At the DFT-r2SCAN level, a (010) slab of NiSb2 (space group Pnnm) (film 9.4 angstroms in thickness) shows a DOS within ~0.2 eV of EF of 0.503 states/eV per atom.
According to r²SCAN+rVV10, Sb substituting for Ge in a sheet of GeSe (1 in 16) has a largest single-site spin moment (m_max) of 0.176 μB.
At the DFT-PBEsol level, Co2CuAl (space group C2/c) shows a cell length a of 8.654 Å, a cell parameter along the b axis of 5.022 Å, a lattice parameter c of 4.440 Å, a crystal density of 7.689 g/cm3, a mean nearest-neighbor separation of 2.461 Å and a lattice parameter β (conventional cell) of 111.1 deg.
At the optB88-vdW level, a freestanding sheet of BeCl2 (space group P-3m1) (3 layers thick) shows a conduction band minimum below the vacuum level of 1.95 eV.
According to DFT-r2SCAN, a (0001)-oriented slab of TaCo3 (approximately 10 Å thick) has a calculated bandgap of 0.00 eV.
At the DFT (LDA) level, a (100) slab of Ni2GeSi (space group Pmn21) (film 6.7 angstroms in thickness) shows a DOS within ~0.2 eV of EF of 0.435 states/eV per atom.
According to DFT-PBEsol, the (010) surface of CaMgSi (space group Pnma) (6.6 Å film) has a mean nearest-neighbor separation of 2.764 Å, a vertical distance between the film's topmost and bottommost nuclei of 4.880 Å and a min. internuclear distance of 2.624 Å.
At the PBE+D3(BJ) level, a neutral Mo-on-V antisite in MoVS2Se2 (space group P-6m2) (24-atom cell) shows a cell spin magnetic moment of 0.002 μB and a largest single-site spin moment (m_max) of 0.001 μB.
At the DFT (LDA) level, B substituting for Be in α-BeI2 (space group Ibam) (25% B) (remark: doubtful) shows a cell spin magnetic moment of 0.229 μB and a largest single-site spin moment (m_max) of 0.058 μB.
At the DFT-PBE level, a substitutional O impurity at the N site (ON) in spinel Sn3N4 (dopant: O, 12.5%) shows a cell length a of 9.236 Å, an average distance from the dopant site to its 4 nearest neighbors of 2.260 Å and a relative variation of the volume per atom of 3.130 %.
At the DFT-r2SCAN level, a (111) slab of pyrite-type PdSe2 (film 3.6 angstroms in thickness) shows a calculated bandgap of 0.00 eV. Experimentally, bulk PdSe2 (Pbca) has a band gap of 0.4 eV (thermal gap).
At the MACE-MPA-0 (machine-learned potential) level, the (11-20) surface of Cu2GaAlO4 (space group P-3m1) (5.9 Å film) shows a surface energy of 0.96 J/m2.
At the HSE06@PBE level, a freestanding sheet of HfSSe (space group P3m1) (1 ML) shows a conduction band minimum below the vacuum level of 4.61 eV.
At the DFT-PBE level, Y2Re4Si2BC (space group C2/m) shows a DOS within ~0.4 eV of EF of 0.468 states/eV per atom.
At the DFT-HSE06 level, a (0001) slab of Y2O3 (space group R-3c) (film 7.6 angstroms in thickness) shows an ionisation energy of 4.95 eV.
According to DFT-PBEsol, AlBN2 (space group Cm) has a mean atomic volume of 8.1 Å³/atom.
At the DFT-PBE level, a neutral O vacancy in MgNiO2 (space group R-3m) (28-atom cell) shows a cell spin magnetic moment of 12 μB and a largest single-site spin moment (m_max) of 1.542 μB.
According to DFT-PBE, the (11-20) surface of SnGe3 (space group R3m) (6.4 Å film, hydrogen-capped) has a calculated direct gap Eg,dir of 1.148 eV.
According to DFT-PBEsol, a (10-10) slab of lithium-intercalated graphite (LiC6) (film 3.7 angstroms in thickness) has a surface energy of 3.86 J/m2.
According to DFT-PBEsol, Na4ZnCdS4 (space group I222) has a mean electronic dielectric constant ε∞ of 4.489 and a long-wavelength index of refraction (isotropic average) of 2.119.
At the DFT-PBE level, a (110) slab of IrNiCuAl3 (space group P4mm) (film 6.3 angstroms in thickness) shows a surface energy of 1.47 J/m2.
According to DFT-PBE, K substituting for Sr in cubic SrTiO3 (space group Pm-3m) (1 in 7) has a cell length a of 3.944 Å, an average distance from the dopant site to its 12 nearest neighbors of 2.840 Å and a relative variation of the volume per atom of 0.219 %.
According to DFT-PBEsol, a substitutional As impurity at the Sn site (AsSn) in Au2In3Sn (space group R3m) (1 of 4 replaced) has a DOS within ~0.4 eV of EF of 0.350 states/eV per atom.
At the DFT-PBEsol level, a (11-20) slab of GaAlNP (space group P3m1) (film 6.9 angstroms in thickness) shows a mean nearest-neighbor separation of 1.980 Å, a vertical distance between the film's topmost and bottommost nuclei of 6.385 Å and a min. internuclear distance of 1.825 Å.